DFT results

- interstitially incorporated C close to where the SiO2 film meets the 4H-SiC(11-20) substrate, 0.9 Å into the 4H-SiC from interface 1, bonded to 1 C + 2 Si at charge +2, bonded to 1 C + 3 Si at charge -2: HSE06 (remark: one site in one model; a lower state of another sort isn't counted; the defect moves or rebonds away from this site; not converged with the cell's size; this method missed its lab check) effective correlation energy U (charge -1) -0.44 eV
- interstitial O in amorphous InGaZnO4 (cooling rate of 270 × 10¹² K/s), at a site where it rests at charge 0 as a peroxide ion, with O bonded to Zn at 1.91 Å, Ga at 2.05 Å, and O bonded to Ga at 1.98 Å, Zn at 1.99 Å: HISS (remark: a learned potential made the glass; not checked against measurements, and a related check on crystals missed; a single hole may be bound too weakly; one site in one model) effective correlation energy U 0.08 eV
- an O vacancy near the interface of HfO2/SiO2 on Si(110), 2.2 Å into the amorphous SiO2 from interface 2, the first interface of SiO2 with HfO2, at a site bonded to 1 Hf + 1 Si: r2SCAN (remark: one site in one model; the same calculation in HSE06 missed its lab check) effective correlation energy U (charge +1) 0.42 eV
- O interstitial in amorphous Ga-Zn-O (Ga:Zn = 1:1), at a site where it rests at charge 0 as a peroxide ion, with O bonded to Ga at 1.98 Å, Zn at 2.15 Å, and O bonded to Ga at 1.92 Å, Zn at 1.98 Å, Zn at 2.15 Å: HSE06 (remark: a learned potential made the glass; not checked against measurements, and a related check on crystals missed; a single hole may be bound too weakly; one site in one model) effective correlation energy U -1.01 eV
- an interstitial O2 molecule in amorphous In-Zn oxide (In:Zn = 1:5), at a site beside a void where it rests at charge 0 as a triplet O2 molecule, with O bonded to In at 2.62 Å, and O bonded to Zn at 2.44 Å: HSE06 (relaxed in HSE06) (remark: a learned potential made the glass; not checked against measurements, and a related check on crystals missed; one site in one model; includes a lasting rearrangement of the glass) effective correlation energy U 0.99 eV
- vacant O site near the interface of orthorhombic-phase Hf0.5Zr0.5O2(100) on amorphous SiO2, 5.9 Å into orthorhombic Hf0.5Zr0.5O2 from interface 1, site bonded to 1 Hf + 2 Zr: r2SCAN (remark: one site in one model; the same calculation in HSE06 missed its lab check) effective correlation energy U (charge +1) 0.51 eV, effective correlation energy U (charge 0) 0.87 eV, effective correlation energy U (charge -1) 0.13 eV
- single N-for-O substitution in an amorphous oxide with cation composition In:Ga:Zn = 1:1:4, at the oxygen site with four zinc nearest neighbours at 1.99, 2.03, 2.04 and 2.09 Å prior to defect formation: r2SCAN (remark: a learned potential made the glass; not checked against measurements, and a related check on crystals missed; a single hole may be bound too weakly; one site in one model) effective correlation energy U 0.30 eV
- substitutional N on the O site in amorphous In-Ga-O (In:Ga = 3:1), O site originally coordinated by three In atoms at 2.14, 2.19 and 2.28 Å: r2SCAN (remark: a learned potential made the glass; not checked against measurements, and a related check on crystals missed; a single hole may be bound too weakly; one site in one model) effective correlation energy U -0.09 eV